First-principles data

crystal & space group & method & result \\
\hline
V$_2$AlB$_6$ & P6/mmm, No. 191 & DFT-r2SCAN & elastic constant (C11) 625 GPa; elastic constant (C12) 113 GPa; elastic constant (C13) 84.5 GPa; elastic constant (C33) 383 GPa; elastic constant (C44) 168 GPa \\
Li$_2$CuF$_4$ & P4$_1$22, No. 91 & r2SCAN+U & formation energy -2.6 eV/atom \\